the gas-phase ion-pair formation e⁻ + BHI2 → BHI⁺ + I⁻ + e⁻ by ωB97M-V//ωB97X-D3(BJ) (remark: not checked against measurements) => minimum energy thermochemically required for the reaction at 0 K 7.81 eV
gas-phase ion-pair formation e⁻ + B(tBu)Cl2 → B(tBu)Cl⁺ + Cl⁻ + e⁻ by B2GP-PLYP-D3(BJ)//ωB97X-D3(BJ) (remark: not checked against measurements) => minimum energy thermochemically required for the reaction at 0 K 7.98 eV
dissociative attachment process e + MoF4 → F + MoF3⁻ in the gas phase by r2SCAN-D4//ωB97X-D3(BJ) (remark: not checked against measurements; a ground state's spin is unsure) => minimum energy thermochemically required for the reaction at 0 K 3.53 eV
gas-phase dissociative electron attachment e⁻ + TaCl(NMe2) → Ta(NMe2)⁻ + Cl by B2GP-PLYP-D3(BJ)//ωB97X-D3(BJ) (remark: not checked against measurements; a ground state's spin is unsure) => minimum energy thermochemically required for the reaction at 0 K 4.97 eV
gas-phase dissociative electron attachment e⁻ + Mo(NtBu)2(NH2)2 → Mo(NtBu)(NH2)2 + NtBu⁻ by PBE0-D3(BJ)//ωB97X-D3(BJ) (remark: not checked against measurements; a ground state's spin is unsure) => minimum energy thermochemically required for the reaction at 0 K 4.72 eV
the gas-phase ion-pair formation e⁻ + Rh(iPr-amd)(CO) → Rh(iPr-amd)⁻ + CO⁺ + e⁻, iPr-amd: N,N'-diisopropylacetamidinato by r2SCAN-D4//ωB97X-D3(BJ) (remark: not checked against measurements; a ground state's spin is unsure) => minimum energy thermochemically required for the reaction at 0 K 16.11 eV
loss of neutral NH2 on electron ionization of gas-phase Ti(NH2) to leave Ti⁺ and 2 free electrons by B2GP-PLYP-D3(BJ)//ωB97X-D3(BJ) (remark: not checked against measurements) => minimum energy thermochemically required for the reaction at 0 K 10.05 eV
reaction As(O)H2(g) + e⁻ → AsH2⁺(g) + O(g) + 2e⁻ by PBE0-D3(BJ)//ωB97X-D3(BJ) (remark: not checked against measurements) => minimum energy thermochemically required for the reaction at 0 K 12.80 eV
dissociative (e,2e) reaction of gas-phase InCl(OH2) leading to neutral In(OH2) and the Cl⁺ ion by PBE0-D3(BJ)//ωB97X-D3(BJ) (remark: not checked against measurements) => minimum energy thermochemically required for the reaction at 0 K 17.56 eV
NH2⁺ + ReO + 2e⁻ fragmentation channel of gas-phase ReO(NH2) under electron impact by ωB97M-V//ωB97X-D3(BJ) (remark: not checked against measurements; a ground state's spin is unsure; lacks the spin-orbit correction) => minimum energy thermochemically required for the reaction at 0 K 15.32 eV
gas-phase ion-pair formation e⁻ + ZnCpCl → ZnCl⁻ + Cp⁺ + e⁻ by r2SCAN-D4//ωB97X-D3(BJ) (remark: not checked against measurements) => minimum energy thermochemically required for the reaction at 0 K 8.89 eV
gas-phase dissociative electron attachment e⁻ + Se(OMe) → Se + OCH3⁻ by PBE0-D3(BJ)//ωB97X-D3(BJ) (remark: not checked against measurements) => minimum energy thermochemically required for the reaction at 0 K 0.94 eV
dissociative attachment process e + BF2I → F + BFI⁻ in the gas phase by r2SCAN-D4//ωB97X-D3(BJ) (remark: not checked against measurements) => minimum energy thermochemically required for the reaction at 0 K 5.23 eV
gas-phase dissociative electron attachment e⁻ + Zn(OSiMe3)2 → Zn(OSiMe3) + OSiMe3⁻ by r2SCAN-D4//ωB97X-D3(BJ) (remark: not checked against measurements) => minimum energy thermochemically required for the reaction at 0 K 1.48 eV
dissociative (e,2e) reaction of gas-phase WH2Cl3 leading to neutral WH2Cl2 and the Cl⁺ ion by CCSD(T)//ωB97X-D3(BJ) (remark: not checked against measurements; a structure keeps a stray imaginary mode) => minimum energy thermochemically required for the reaction at 0 K 16.46 eV
CO⁺ + RhBr + 2e⁻ fragmentation channel of gas-phase RhBr(CO) under electron impact by PBE0-D3(BJ)//ωB97X-D3(BJ) (remark: not checked against measurements) => minimum energy thermochemically required for the reaction at 0 K 15.97 eV
gas-phase dissociative ionization e⁻ + GaMe2(NC4H8) → GaMe(NC4H8) + CH3⁺ + 2 e⁻, ligand: pyrrolidino by B2GP-PLYP-D3(BJ)//ωB97X-D3(BJ) (remark: not checked against measurements) => minimum energy thermochemically required for the reaction at 0 K 13.00 eV
the gas-phase dissociative ionization e⁻ + Ru(C2H4)(CO) → Ru(C2H4)⁺ + CO + 2 e⁻ by B2GP-PLYP-D3(BJ)//ωB97X-D3(BJ) (remark: not checked against measurements; a ground state's spin is unsure) => minimum energy thermochemically required for the reaction at 0 K 9.15 eV
gas-phase DEA channel Mo(CF3)F5 + e⁻ → MoF5⁻ + CF3 by PBE0-D3(BJ)//ωB97X-D3(BJ) (remark: not checked against measurements) => minimum energy thermochemically required for the reaction at 0 K -2.37 eV
gas-phase DEA channel C2H5F + e⁻ → CH2F⁻ + CH3, parent molecule: fluoroethane by PBE0-D3(BJ)//ωB97X-D3(BJ) (remark: not checked against measurements) => minimum energy thermochemically required for the reaction at 0 K 3.81 eV
gas-phase reaction e + Si(O)H2 → Si(O)H⁺ + H + 2e with rearrangement of the fragment ion by B2GP-PLYP-D3(BJ)//ωB97X-D3(BJ) (remark: not checked against measurements) => minimum energy thermochemically required for the reaction at 0 K 9.74 eV
reaction MgClI(g) + e⁻ → MgCl⁺(g) + I(g) + 2e⁻ by B2GP-PLYP-D3(BJ)//ωB97X-D3(BJ) (remark: not checked against measurements) => minimum energy thermochemically required for the reaction at 0 K 11.11 eV
dipolar dissociation (DD) channel e⁻ + CF3CH2CH3 → H⁻ + [CH3CHCF3]⁺ + e⁻ (gas phase), parent molecule: 1,1,1-trifluoropropane by B2GP-PLYP-D3(BJ)//ωB97X-D3(BJ) (remark: not checked against measurements) => minimum energy thermochemically required for the reaction at 0 K 12.55 eV
gas-phase dissociative electron attachment e⁻ + BCl3(SMe2) → BCl2(SMe2) + Cl⁻ by CCSD(T)//ωB97X-D3(BJ) (remark: not checked against measurements) => minimum energy thermochemically required for the reaction at 0 K 1.24 eV
the gas-phase dissociative ionization e⁻ + RhF(CO)3 → Rh(CO)3⁺ + F + 2 e⁻ by r2SCAN-D4//ωB97X-D3(BJ) (remark: not checked against measurements) => minimum energy thermochemically required for the reaction at 0 K 12.03 eV
reaction Ta(O)H2(g) + e⁻ → Ta(O)H⁺(g) + H(g) + 2e⁻ by B2GP-PLYP-D3(BJ)//ωB97X-D3(BJ) (remark: not checked against measurements; a ground state's spin is unsure) => minimum energy thermochemically required for the reaction at 0 K 10.86 eV
dissociative attachment process e + SnF(NH2)3 → F + Sn(NH2)3⁻ in the gas phase by ωB97M-V//ωB97X-D3(BJ) (remark: not checked against measurements) => minimum energy thermochemically required for the reaction at 0 K 3.03 eV
gas-phase ion-pair formation e⁻ + IrMeCl → IrMe⁺ + Cl⁻ + e⁻ by PBE0-D3(BJ)//ωB97X-D3(BJ) (remark: not checked against measurements; a ground state's spin is unsure) => minimum energy thermochemically required for the reaction at 0 K 8.10 eV
gas-phase ion-pair formation e⁻ + Hf(OMe)4 → Hf(OMe)3⁺ + OCH3⁻ + e⁻ by B2GP-PLYP-D3(BJ)//ωB97X-D3(BJ) (remark: not checked against measurements) => minimum energy thermochemically required for the reaction at 0 K 9.56 eV
gas-phase dissociative ionization e⁻ + AlMe2(AsH3) → AlMe(AsH3) + CH3⁺ + 2 e⁻ by ωB97M-V//ωB97X-D3(BJ) (remark: not checked against measurements) => minimum energy thermochemically required for the reaction at 0 K 11.66 eV
gas-phase ion-pair formation e⁻ + InCl(NMe2)2 → In(NMe2)2⁺ + Cl⁻ + e⁻ by ωB97M-V//ωB97X-D3(BJ) (remark: not checked against measurements; a ground state's spin is unsure) => minimum energy thermochemically required for the reaction at 0 K 6.87 eV
dissociative (e,2e) reaction of gas-phase B2Br4 leading to neutral BBr2BBr and the Br⁺ ion, parent molecule: diboron tetrabromide by r2SCAN-D4//ωB97X-D3(BJ) (remark: not checked against measurements) => minimum energy thermochemically required for the reaction at 0 K 15.61 eV